DFT results

Formula	Space group	Method	K0 [GPa]
Zn₆TiMg₂	P6/mmm	DFT (PBEsol)	83